Computed values

r2SCAN+rVV10 predicts that the etch step (*CH2)SiF3 + H2O(g) → *CH3 + SiF3(OH)(g) (H2O breaking the last Si-C back bond) on α-cristobalite SiO2(101) with 4.9 single silanols per nm² (1.63 nm² cell) has a length of the newly formed C–H bond in the product of 1.09 Å.